Calculated properties

* La3Mg3Ni2 [C2/m]: r2SCAN formation energy from the elements -0.19 eV per atom
* ordered Hf0.5Zr0.5N [R-3m]: r2SCAN formation energy from the elements -1.92 eV per atom
* V3ZnO8 [Iba2]: r2SCAN+U formation energy from the elements -2.27 eV per atom
* Sr3As4 [Fdd2]: r2SCAN formation energy from the elements -1.15 eV per atom
* In8AgMg2 [P4/mmm]: r2SCAN formation energy from the elements -0.04 eV per atom
* CoLuGe [Pnma]: r2SCAN formation energy from the elements -0.64 eV per atom
* Ti2Fe4O9 [Cc]: r2SCAN formation energy from the elements -2.25 eV per atom
* CoRa2Si2O7 [C2/c]: r2SCAN+U formation energy from the elements -2.95 eV per atom
* HfMnF6 [Fm-3m]: r2SCAN formation energy from the elements -3.66 eV per atom
* MoHgO4 [C2/c]: r2SCAN+U formation energy from the elements -1.49 eV per atom
* YNiSn [P-62m]: r2SCAN formation energy from the elements -0.68 eV per atom
* AlCr4 [I4/m], treated as non-magnetic: r2SCAN formation energy from the elements 0.13 eV per atom